Computed values

Formula, Case, Functional, Bond length between Ce and the ligand's alcohol O [angstrom], Length of the shortest bond between Ce and a carboxyl O of the ligand [angstrom], Longest bond distance between Ce and a carboxyl O of the ligand [angstrom], Minimum Ce–O(H2O) bond distance [angstrom], max. cerium–water bond length r(Ce–Ow) [angstrom]
aqueous [Ce(C6H5O7)(H2O)5]⁺, "dodecahedral, singlet, ligand bound by 1 alcohol O and 2 carboxyl O, protonated at carboxyl O; ligand, in any protonation state: citrate", B3LYP-D4/C-PCM with no outer waters, 2.096, 2.275, 2.391, 2.502, 2.560